Simulation summary

- a-InGaZnO4 at a low density of 4.75 g/cm³, In atom (neighbours O at 2.10, 2.11 and 2.19 Å; nearest metal Ga at 3.35 Å; 2.1 Å from the defect) with the most spin in its sphere at an O vacancy holding one H (charge 0; as H on metal; the missing O was bonded to 2 In and 1 Zn; nearest metals In at 2.1 Å, Zn at 2.2 Å, In at 2.4 Å, Ga at 3.1 Å and Ga at 3.8 Å): r2SCAN meta-GGA (remark: not checked against measurements; a learned potential made the glass; it may ionize in a larger cell; this method's Ga and In couplings were 30 to 70% too small in two measured radicals; the isotropic part lacks core polarization; this form is never the stable one in HSE06) isotropic ¹¹⁵In hyperfine coupling 6863 MHz, principal ¹¹⁵In hyperfine value (smallest in size) 6785 MHz, principal ¹¹⁵In hyperfine value (middle in size) 6788 MHz, principal ¹¹⁵In hyperfine value (largest in size) 7017 MHz
- amorphous In-Ga-Zn-O (In:Ga:Zn = 3:1:2), metal with the most spin at an O vacancy holding one H (charge 0; with one electron trapped on metals): HSE06 on r²SCAN geometries (remark: not checked against measurements; a learned potential made the glass; this method's Ga and In couplings were 30 to 70% too small in two measured radicals; the isotropic part lacks core polarization; such forms are almost never the stable ones; most sites may ionize in a larger cell) isotropic ¹¹⁵In hyperfine coupling (mean over 4 sites where that is In) 5997 MHz, isotropic ¹¹⁵In hyperfine coupling (lowest of 4 sites where that is In) 2465 MHz, isotropic ¹¹⁵In hyperfine coupling (highest of 4 sites where that is In) 7302 MHz, scatter (1σ) of the isotropic ¹¹⁵In hyperfine coupling (over 4 sites where that is In) 2361 MHz
- amorphous In-Ga-Zn-O (In:Ga:Zn = 3:2:1), In atom (neighbours O at 2.07, 2.12, 2.15 and 2.20 Å; nearest metal Ga at 2.94 Å; 1.98 Å from the defect) with the most spin in its sphere at an O vacancy with one H 2.8 Å away (charge 0; as H on metal; the missing O was bonded to 1 In, 1 Ga and 2 Zn; the metals nearest to the vacant site are Ga at 2.0 Å, In at 2.0 Å, Zn at 2.2 Å, Zn at 2.5 Å and In at 3.6 Å): r2SCAN meta-GGA (remark: not checked against measurements; a learned potential made the glass; it may ionize in a larger cell; this method's Ga and In couplings were 30 to 70% too small in two measured radicals; the isotropic part lacks core polarization; this form is never the stable one in HSE06) isotropic ¹¹⁵In hyperfine coupling 2039 MHz, principal ¹¹⁵In hyperfine value (smallest in size) 1984 MHz, principal ¹¹⁵In hyperfine value (middle in size) 1989 MHz, principal ¹¹⁵In hyperfine value (largest in size) 2143 MHz
- amorphous In-Ga-Zn-O (In:Ga:Zn = 1:4:1), In atom (neighbours O at 2.03, 2.05, 2.07 and 2.07 Å; nearest metal Ga at 3.15 Å; 4.77 Å from the defect) at an O vacancy (charge +1; the missing O was bonded to 3 Ga; nearest metals Ga at 1.8 Å, Ga at 2.1 Å, Ga at 3.0 Å, Zn at 3.1 Å and Ga at 3.5 Å): HSE06 on r²SCAN geometries (remark: not checked against measurements; a learned potential made the glass; this method's Ga and In couplings were 30 to 70% too small in two measured radicals; the isotropic part lacks core polarization; this form is never the stable one in HSE06) isotropic ¹¹⁵In hyperfine coupling 168 MHz, principal ¹¹⁵In hyperfine value (smallest in size) 165 MHz, principal ¹¹⁵In hyperfine value (middle in size) 165 MHz, principal ¹¹⁵In hyperfine value (largest in size) 175 MHz
- a-In-Ga-O (cation ratio In:Ga = 1:2), In atom (neighbours O at 2.05, 2.11, 2.13, 2.25 and 2.26 Å; nearest metal Ga at 3.01 Å; 5.11 Å from the defect) at an O vacancy with one H 3.7 Å away (charge 0; as H on metal; the missing O was bonded to 3 Ga; the metals nearest to the vacant site are Ga at 1.8 Å, Ga at 1.9 Å, In at 2.7 Å, Ga at 2.9 Å and Ga at 3.8 Å): r2SCAN meta-GGA (remark: not checked against measurements; a learned potential made the glass; this method's Ga and In couplings were 30 to 70% too small in two measured radicals; the isotropic part lacks core polarization; this form is never the stable one in HSE06) isotropic ¹¹⁵In hyperfine coupling 81.0 MHz, principal ¹¹⁵In hyperfine value (smallest in size) 79.6 MHz, principal ¹¹⁵In hyperfine value (middle in size) 79.9 MHz, principal ¹¹⁵In hyperfine value (largest in size) 83.5 MHz
- a-In-Ga-O (cation ratio In:Ga = 2:1), metal with the most spin at an O vacancy holding one H (charge 0; with one electron trapped on metals): r2SCAN meta-GGA (remark: not checked against measurements; a learned potential made the glass; this method's Ga and In couplings were 30 to 70% too small in two measured radicals; the isotropic part lacks core polarization; such forms are almost never the stable ones; most sites may ionize in a larger cell; some sites aren't minima in HSE06; some sites have a separate and much higher structure than the next lower charge's) isotropic ¹¹⁵In hyperfine coupling (mean over 5 sites where that is In) 4141 MHz, isotropic ¹¹⁵In hyperfine coupling (lowest of 5 sites where that is In) 3063 MHz, isotropic ¹¹⁵In hyperfine coupling (highest of 5 sites where that is In) 5378 MHz, scatter (1σ) of the isotropic ¹¹⁵In hyperfine coupling (over 5 sites where that is In) 997 MHz
- amorphous In-Ga-Zn oxide (In:Ga:Zn = 2:1:2), In atom (neighbours O at 2.06, 2.11, 2.19, 2.26, 2.29 and 2.49 Å; nearest metal Ga at 2.86 Å; 5.68 Å from the defect) at an O vacancy holding one H (charge 0; as H on metal; the missing O was bonded to 2 In and 1 Zn; nearest metals Zn at 1.8 Å, In at 2.2 Å, In at 2.3 Å, Zn at 2.9 Å and Ga at 3.5 Å): LAK on r²SCAN geometries (remark: not checked against measurements; a learned potential made the glass; it may ionize in a larger cell; the isotropic part lacks core polarization; this form is never the stable one in HSE06) isotropic ¹¹⁵In hyperfine coupling 175 MHz, principal ¹¹⁵In hyperfine value (smallest in size) 168 MHz, principal ¹¹⁵In hyperfine value (middle in size) 169 MHz, principal ¹¹⁵In hyperfine value (largest in size) 186 MHz
- amorphous In-Ga-Zn-O (In:Ga:Zn = 1:3:2), In atom (neighbours O at 2.05, 2.11, 2.13 and 2.22 Å; nearest metal Ga at 3.11 Å; 2.06 Å from the defect) at an O vacancy with one H 2.4 Å away (charge 0; as H on metal; the missing O was bonded to 2 In, 1 Ga and 1 Zn; the metals nearest to the vacant site are In at 2.0 Å, In at 2.1 Å, Ga at 2.2 Å, Zn at 2.5 Å and Zn at 3.6 Å): HSE06 on r²SCAN geometries (remark: not checked against measurements; a learned potential made the glass; this method's Ga and In couplings were 30 to 70% too small in two measured radicals; the isotropic part lacks core polarization; this form is never the stable one in HSE06) isotropic ¹¹⁵In hyperfine coupling 762 MHz, principal ¹¹⁵In hyperfine value (smallest in size) 734 MHz, principal ¹¹⁵In hyperfine value (middle in size) 736 MHz, principal ¹¹⁵In hyperfine value (largest in size) 817 MHz
- amorphous In-Ga oxide (In:Ga = 3:1), In atom (neighbours O at 2.07, 2.13, 2.15, 2.21, 2.27 and 2.43 Å; nearest metal Ga at 2.94 Å; 4.46 Å from the defect) at an O vacancy with one H 3.4 Å away (charge 0; as H on metal; the missing O was bonded to 2 In and 1 Ga; the metals nearest to the vacant site are In at 2.0 Å, In at 2.1 Å, In at 3.4 Å, In at 3.5 Å and In at 3.7 Å): LAK on r²SCAN geometries (remark: not checked against measurements; a learned potential made the glass; the isotropic part lacks core polarization; this form is never the stable one in HSE06) isotropic ¹¹⁵In hyperfine coupling 34.4 MHz, principal ¹¹⁵In hyperfine value (smallest in size) 32.8 MHz, principal ¹¹⁵In hyperfine value (middle in size) 33.2 MHz, principal ¹¹⁵In hyperfine value (largest in size) 37.3 MHz
- a-In-Ga-O (cation ratio In:Ga = 1:1), In atom (neighbours O at 2.14, 2.14, 2.15, 2.15 and 2.19 Å; nearest metal Ga at 3.02 Å; 7.16 Å from the defect) at an O vacancy holding one H (charge 0; as H on metal; the missing O was bonded to 1 In and 2 Ga; nearest metals Ga at 1.8 Å, In at 2.1 Å, Ga at 2.8 Å, In at 3.5 Å and Ga at 3.7 Å): HSE06 on r²SCAN geometries (remark: not checked against measurements; a learned potential made the glass; it may ionize in a larger cell; this method's Ga and In couplings were 30 to 70% too small in two measured radicals; the isotropic part lacks core polarization; this form is never the stable one in HSE06) isotropic ¹¹⁵In hyperfine coupling 80.0 MHz, principal ¹¹⁵In hyperfine value (smallest in size) 78.0 MHz, principal ¹¹⁵In hyperfine value (middle in size) 78.0 MHz, principal ¹¹⁵In hyperfine value (largest in size) 83.0 MHz